DFT results

Task: estimate the r2SCAN+U result for ThNiF6 in Fm-3m.
Answer: EFG tensor eigenvalue V_zz for Ni 0.00 ×10²¹ V/m², EFG tensor eigenvalue V_zz for Th -0.019 ×10²¹ V/m², asymmetry parameter of the electric field gradient at Th 0.00, magnitude of e²qQ/h at the Th site 1.46 MHz, highest-frequency Th NQR line 0.437 MHz and EFG tensor eigenvalue V_zz for F 6.77 ×10²¹ V/m²

Task: estimate the r2SCAN+rVV10 shifted to the HSE06 gap result for LaSrKBr6 in P-31c.
Answer: threshold energy for direct absorption of 1 per micrometer 5.74 eV, computed absorption onset energy minus bandgap 0.16 eV, threshold energy for direct absorption of 10 per micrometer 6.16 eV, α_dir(589 nm) 0.00 per μm and limiting efficiency of a 0.5-micrometre-thick solar cell based on the direct absorption spectrum 0.0 %

Task: estimate the r2SCAN result for RuY3Ge3 in C2/m.
Answer: real part of the relative permittivity at 633 nm 7.0 and imaginary permittivity ε″ at 633 nm 12

Task: estimate the r2SCAN result for WRh2Ir in Ama2.
Answer: ħω_p 4.32 eV, √⟨v_F²⟩ 3.82 ×10⁵ m/s, product of resistivity and mean free path 11.1 ×10⁻¹⁶ Ω m², ω_p,min 4.25 eV, largest principal value of ω_p 4.42 eV and electrical resistivity times electron mean free path (ρ·λ) for transport along the best axis 10.6 ×10⁻¹⁶ Ω m²

Task: estimate the r2SCAN+U result for CaVF6 in C2/m.
Answer: EFG tensor eigenvalue V_zz for Ca -0.79 ×10²¹ V/m², asymmetry parameter of the electric field gradient at Ca 0.14, magnitude of e²qQ/h at the Ca site 0.776 MHz, highest-frequency Ca NQR line 0.166 MHz, EFG tensor eigenvalue V_zz for V 11.4 ×10²¹ V/m² and asymmetry parameter of the electric field gradient at V 0.10

Task: estimate the HSE06 result for Cu2MgP2 in P-3m1.
Answer: computed E_gap 0.00 eV

Q: What does r2SCAN+rVV10 give for Rb2RaO2 in P21/c?
A: The computed smallest direct gap is 1.64 eV and the computed E_g^SOC is 1.59 eV.

Q: What does r2SCAN give for PbBPO5 in P3121?
A: The P 3p orbital occupancy per atom is 1.1, the centre of gravity of the occupied P 3p states with respect to the top of the valence band is -5.39 eV, the O 2p orbital occupancy per atom is 5.0 and the centre of gravity of the occupied O 2p states with respect to the top of the valence band is -3.22 eV.

Q: What does r2SCAN+rVV10 give for BiRbPo2 in R-3m?
A: The EFG tensor eigenvalue V_zz for Rb is -2.87 ×10²¹ V/m², the asymmetry parameter of the electric field gradient at Rb is 0.00, the magnitude of e²qQ/h at the Rb site is 9.26 MHz, the highest-frequency Rb NQR line is 4.63 MHz, the EFG tensor eigenvalue V_zz for Bi is 0.22 ×10²¹ V/m² and the asymmetry parameter of the electric field gradient at Bi is 0.00.

Q: What does r2SCAN give for AlPt2Sc4 in R-3m?
A: The bare intraband plasma frequency ħω_p is 2.45 eV, the minimum unscreened ħω_p over polarizations is 2.25 eV, the lowest plasmon excitation energy is 13.26 eV, the percentage of solar radiation absorbed by an opaque slab is 51 %, the visible light transmittance of a 10 nm film is 38 % and the bandwidth of hyperbolic dispersion is 0.00 eV.

Task: estimate the r2SCAN+rVV10 result for InCa2NaCl8 in P2/m.
Answer: conduction-band effective mass 1.20 mₑ

Task: estimate the HSE06 result for NiGeIrO6 in P-31c.
Answer: magnitude of the largest Ni magnetic moment within atomic spheres 1.72 Bohr magnetons, magnitude of the largest Ir magnetic moment within atomic spheres 1.11 Bohr magnetons and magnitude of the largest O magnetic moment within atomic spheres 0.17 Bohr magnetons

Q: What does r2SCAN+rVV10 give for CuTlF2 in P21/m?
A: The V/N is 17.7 Å^3/atom.

Task: estimate the r2SCAN result for RhPt2MgO6 in Cmmm.
Answer: stiffness matrix element C11 341 GPa, stiffness matrix element C12 155 GPa, stiffness matrix element C13 126 GPa, stiffness matrix element C22 355 GPa, stiffness matrix element C23 146 GPa and stiffness matrix element C33 339 GPa

Task: estimate the r2SCAN+rVV10 result for C10H13NO4 in P-1.
Answer: C 2p orbital occupancy per atom 2.6, centre of gravity of the occupied C 2p states with respect to the top of the valence band -5.04 eV, H 1s orbital occupancy per atom 0.7, centre of gravity of the occupied H 1s states with respect to the top of the valence band -5.05 eV, O 2p orbital occupancy per atom 4.5 and centre of gravity of the occupied O 2p states with respect to the top of the valence band -3.77 eV

Task: estimate the r2SCAN+rVV10 result for NiY6Br10 in P-1.
Answer: Pugh's ratio B/G 1.55, v_l 3.13 km/s, shear-wave speed c_s 1.84 km/s, v_m 2.04 km/s, T_Debye 195 K and κ_ph,min 0.39 W/m·K